Within HSE, Hf substituting for Zr in LiZrPdAl (F-43m) (1 in 8) (remark: doubtful: it includes the strain energy of another functional's geometry) is found to have an energy of substitution of 0.15 eV.
Within SevenNet-l3i5 (machine-learned potential), Ga on the Hg site (site 1 of 2) in BeHg$_6$Te$_7$ (beryllium mercury telluride) (R3) (1/12 substitution) is found to have an energy of substitution of -0.34 eV.